Computed values

r2SCAN gives the Ni2AuCu(100) surface (space group I-4m2, tetragonal) (5.5 Å thick film) a density of electronic states g(E) within roughly 0.2 eV on either side of the Fermi level of 0.832 states/eV per atom and a maximum site-projected spin moment of 0.807 μB.
MACE-MPA-0 (machine-learned potential) gives the ZrInSn2(110) surface (space group P4/mmm, tetragonal) (10.9 Å thick film) a specific surface energy of 0.62 J/m2.
r2SCAN+rVV10 gives the TiRu2Al(110) surface (space group P4/mmm, tetragonal) (8.5 Å thick film) a computed band gap E_g of 0.00 eV.
r2SCAN gives neutral antisite Ge on the Pt sublattice (Ge_Pt) in a sheet of Ge2PtS2Te2 (35-atom cell, chemical potentials of the pure elements) an E_f of 2.09 eV.
PET-MAD-S 1.6 (machine-learned potential) predicts that Sc3Pt3CuGe2 (space group P-62m) has a bulk modulus K of 139 GPa.
r2SCAN gives rhombohedral BFO (space group R3c, rhombohedral) a computed max. energy gap near E_F of 1.843 eV and a computed highest occupied to lowest unoccupied eigenvalue gap of 1.843 eV.
r2SCAN predicts that a neutral missing Ti atom (v_Ti) (12-fold site) in Ti4Co7Ge3Si3 (space group R3m, rhombohedral) (supercell of 34 atoms) has an average outward relaxation of the first-neighbor shell around the defect of -0.047 angstrom and a maximum host-atom displacement of 0.154 angstrom.
PBEsol predicts that La3Au4Sn2 (space group C2/m, monoclinic) has a density of electronic states g(E) within roughly 0.2 eV on either side of the Fermi level of 0.387 states/eV per atom, a Voigt–Reuss–Hill shear modulus of 35.72 GPa, an aggregate Young's modulus Y (VRH) of 93.96 GPa, a ν_VRH of 0.315, a polycrystalline longitudinal sound velocity of 3.488 km/s and a transverse wave speed c_T in a polycrystalline solid of 1.812 km/s.